First-principles data

When BaSrPBr in No. 160 is calculated with r²SCAN, the mean electron effective mass is 0.48 electron masses.
When CsRbY2Se4 in No. 187 is calculated with GGA-PBEsol, the mean electron effective mass is 0.50 electron masses.
We ran WC on SrLiBiTe3 in P21/m and found that its mean electron effective mass is 0.19 electron masses.
When Rb2CdNiF6 in No. 225 is calculated with LMBJ (remark: not the ground state), the mean electron effective mass is 0.63 electron masses.